Computed values

| crystal | symmetry | theory | directional harmonic mean hole mass ⟨1/mh*⟩⁻¹ [m₀] |
|---|---|---|---|
| MgCdZnSe₃ | P3m1 | r2SCAN | 0.381 |